Calculated properties

According to r2SCAN on HSE06 geometries, a lithium–sulfur defect pair (LiGa–SN) in wurtzite gallium nitride [P6₃mc, hexagonal] (charge +1, spin 1, about Cs symmetry, nucleus: Ga with 3 N at 1.91 to 1.93 Å and 1 S at 2.29 Å, 4.87 Å from the atom with the most spin) (remark: the isotropic part lacks core polarization; in a test radical the isotropic part was over 25% off the all-electron value) has an isotropic ⁶⁹Ga hyperfine coupling a of -7.57 MHz and an axial ⁶⁹Ga hyperfine coupling b (A∥ = a + 2b) of 1.14 MHz.